CdSn5O6, two-dimensional crystal | DFT (LDA) (remark: doubtful) | electron affinity: 3.63 eV
tetragonal Lu2GeO2 (No. 139) | DFT-r2SCAN | average volume per atom: 17.8 Å³ per atom
tetragonal InBi (indium bismuthide) (No. 123), at 4 GPa | DFT-PBEsol | electronic DOS in a window of about ±0.2 eV centered on the Fermi energy: 0.554 states/eV per atom
orthorhombic Zr3PbO (No. 63) | DFT-PBEsol | electronic DOS in a window of about ±0.2 eV centered on the Fermi energy: 0.751 states/eV per atom
cubic TlMnF3 (thallium manganese fluoride) (No. 221), +2% uniaxial strain along [001] | PBEsol+DMFT | largest paramagnetic-state d-shell local moment at long times: 4.904 μ_B | highest instantaneous on-site magnetic moment of the d electrons: 4.914 μ_B
Ag2IrCl6 (R-3) | DFT (LDA) | lowest zone-center optical phonon frequency (negative if imaginary): 35.32 cm^-1
monoclinic Mg3Al2P4 (No. 15) | DFT-HSE06 | calculated band gap E_g: 1.94 eV
cubic Cr3Au (No. 223) | HSE03 | electronic DOS in a window of about ±0.2 eV centered on the Fermi energy: 0.781 states/eV per atom
rhombohedral CH6F6N3As (No. 166), at 3 GPa | r2SCAN+D3(BJ) (remark: doubtful: two programs disagree under rVV10) | ⟨d_NN⟩: 1.324 Å | smallest first-neighbour distance of fluorine: 1.734 Å | longest center-to-vertex distance in the F coordination polyhedron: 1.737 Å
B2 IrAl (Pm-3m), +1.5% uniaxial strain along [001] | WC (remark: doubtful) | mean Fermi speed: 4.104 10⁵ m/s
RbCuF6 (R-3), on the lattice of RbAuF6 | G0W0+BSE | binding energy of the first direct exciton: 4.061 eV | energy of the lowest optically active exciton: 3.286 eV
MgCdSe2 (I-42d), on the lattice of MgHgSe2 | SCAN | calculated E_g (direct): 2.007 eV